Computed values

At the r²SCAN on HSE06 geometries level, Mn on Ga's site next to Sc on Ga's site in wurtzite GaN in P63mc (charge +1, spin 3/2, about Cs symmetry, nucleus: Ga with 4 N at 1.92 to 1.97 Å, 3.24 Å from the atom with the most spin, mean of 2 alike) (remark: the isotropic part lacks core polarization; in a test radical the isotropic part was over 25% off the all-electron value) shows a Fermi contact term for ⁶⁹Ga of 22.2 MHz and an axial hyperfine coupling constant b of ⁶⁹Ga (with A∥ = a + 2b) of 1.85 MHz.
According to r²SCAN on HSE06 geometries, Mo on Ga's site in beta-Ga2O3 in C2/m (charge +1, spin 1, on the Ga site with 6 O at a mean 2.00 Å, about C1 symmetry, nucleus: Ga with 4 O at 1.83 to 1.85 Å, 3.38 Å from the atom with the most spin) (remark: the isotropic part lacks core polarization; in a test radical the isotropic part was over 25% off the all-electron value) has a Fermi contact term for ⁶⁹Ga of 36.8 MHz and an axial hyperfine coupling constant b of ⁶⁹Ga (with A∥ = a + 2b) of 1.55 MHz.